Task: estimate the PBE result for Ta2N (P-3m1) (remark: without LO-TO splitting).
Answer: highest phonon wavenumber at q = 0 (without LO–TO splitting) 549 1/cm

Q: What does PET-OMat-S (machine-learned potential) give for CrBO3 (R-3c) (remark: without LO-TO splitting)?
A: The highest phonon wavenumber at q = 0 (without LO–TO splitting) is 1221 1/cm.

Task: estimate the PET-OMAD-S (machine-learned potential) result for TiSiO4 (P-6m2) (+2% uniaxial strain along [1-100]) (remark: without LO-TO splitting).
Answer: highest phonon wavenumber at q = 0 (without LO–TO splitting) 1182 1/cm

Task: estimate the PBEsol result for L12 Pt3Pb (Pm-3m) (remark: without LO-TO splitting).
Answer: highest phonon wavenumber at q = 0 (without LO–TO splitting) 157 1/cm